Computed values

## HfMoSn2Se8 (C2/m), sheet, 1 layer
hybrid DFT (HSE06) results
remark: not the ground state
calculated band gap: 0.00 eV

## SbSc2Te (R3m)
rev-vdW-DF2 results
density of states within about 0.2 eV of the Fermi level: 0.711 states/eV per atom
mean Fermi velocity: 2.752 10⁵ m/s

## MgO2Zn (Pmmn)
DFT-PBEsol results
lattice constant a: 3.008 Å
lattice constant b: 4.241 Å
lattice constant c: 5.987 Å
density: 5.291 g/cm³
mean distance to the nearest neighbour: 2.105 Å
mean distance from Zn to its 6 nearest neighbours: 2.136 Å

## orthorhombic copper germanate, Ni_{Cu} center, sublattice concentration 1/6
r²SCAN+rVV10 results
remark: not the ground state
substitution energy: -0.57 eV

## AgCuPS4 (I-4), neutral S-on-Ag antisite, 35-atom cell, from the pure elements
SevenNet-l3i5 (machine-learned potential) results
remark: doubtful: it relaxed to a cell whose proportions differ from the given one's by over 8%
formation energy: 0.96 eV

## GeRhTe (Pbca), (001) slab, 11.5 Å thick layer
DFT-PBEsol results
calculated smallest direct gap: 0.455 eV

## InAl2C (P63/mmc), (10-10) surface, 8.1 Å film
DFT-PBEsol results
surface energy: 1.18 J/m2

## AgCu8Pt3 (Pmmm), Cd_{Cu} center (site 4 of 5), sublattice concentration 1/32
PET-MAD-S 1.6 (machine-learned potential) results
substitution energy: 0.09 eV

## Ag4Au5Ge (P4/mmm), (101) slab, 11.4 Å thick layer
MS1 results
work function: 4.64 eV

## GaGeMg2 (P21/m), (010) slab, 7.9 Å thick layer
DFT (r2SCAN) results
density of states within about 0.2 eV of the Fermi level: 0.395 states/eV per atom

## In3Sn (Pm-3m), (111) slab, 10.8 Å thick layer
DFT (r2SCAN) results
surface energy: 0.36 J/m2

## Al3As5B2 (R3m), (11-20) slab, 3.7 Å thick layer
hybrid DFT (HSE06) results
calculated smallest direct gap: 1.799 eV

## CaP4 (P21/c)
DFT-PBEsol results
formation energy: -0.49 eV/atom

## F6GeLiRb (P312), (11-20) slab, 10.4 Å thick layer
HISS+SOC results
remark: doubtful: it includes the strain energy of another functional's geometry
surface energy: 0.62 J/m2

## B2 AuSc, (110) slab, 9.5 Å thick layer
DFT (r2SCAN) results
surface energy: 1.24 J/m2

## CuFrO2 (Cmcm), (100) slab, 5.5 Å thick layer
r²SCAN+D4 results
calculated smallest direct gap: 1.662 eV

## Al5Mo (P6322)
v2-sregTM results
density of states within about 0.4 eV of the Fermi level: 0.189 states/eV per atom

## Mg3ZnAl3 (P63/m), (10-11) surface, 7.7 Å film
hybrid DFT (HSE06) results
work function: 3.96 eV

## GaInNSb (Pmn21), (100) slab, 9.6 Å thick layer
hybrid DFT (HSE06) results
calculated smallest direct gap: 1.069 eV

## Au3NiPd2Sn6 (C2/m), (110) slab, 8.1 Å thick layer
DFT (r2SCAN) results
mean distance to the nearest neighbour: 2.655 Å
distance between the film's outermost nuclei: 7.124 Å
shortest distance between two atoms: 2.581 Å

## Hf3S4Se4Zr (P2/m), Te_{Se} center (next to 3 Hf), sublattice concentration 1/8
DFT (LDA) results
calculated gap between filled and empty levels: 0.130 eV

## Al2MoTi3 (P-3m1), (11-20) slab, 8.9 Å thick layer
v2-sregTM results
density of states within about 0.2 eV of the Fermi level: 0.975 states/eV per atom

## SnTi3, (110) slab, approx. thickness 10 Å, Si instead of the outermost Sn
DFT-PBEsol results
density of states within about 0.2 eV of the Fermi level: 1.252 states/eV per atom
spin polarisation near the Fermi level: -2.37 %
largest spin moment on one atom: 0.308 μB

## TaNb2Mo2Si10 (Fmmm), neutral Si vacancy (next to 2 Mo, 5 Si and 3 Ta), 45-atom cell
DFT (r2SCAN) results
density of states within about 0.4 eV of the Fermi level: 0.329 states/eV per atom

## GaNi3RuY4 (Cm)
mBEEF results
calculated band gap: 0.00 eV

## Hf4N2O3 (C2/m)
DFT (r2SCAN) results
mean distance from O to its 4 nearest neighbours: 2.214 Å
mean distance from N to its 4 nearest neighbours: 2.179 Å

## HgInPSe (R3m), (11-20) slab, 6.3 Å thick layer
PET-OMat-S (machine-learned potential) results
surface energy: 0.36 J/m2

## CaMnP2Rh (I-4m2), (100) slab, 3.9 Å thick layer
DFT (r2SCAN) results
magnetic moment: 0.80 μB/atom

## wurtz-stannite copper cadmium tin sulfide
HISS results
remark: doubtful
calculated widest gap near the Fermi level: 1.905 eV
measured: Cu2CdSnS4 (stannite, I-42m): band gap = 1.29 eV (direct)

## cesium borohydride (F-43m), (001) slab, 14.4 Å thick layer
hybrid DFT (HSE06) results
calculated smallest direct gap: 6.668 eV

## Al6Ga2N7P (P3m1), Mg_{Al} center (site 6 of 6), sublattice concentration 1/18
hybrid DFT (HSE06) results
density of states within about 0.4 eV of the Fermi level: 0.019 states/eV per atom

## GaInSe2 (R3m)
HSE06+D3(BJ) results
calculated widest gap near the Fermi level: 1.344 eV
calculated gap between filled and empty levels: 1.344 eV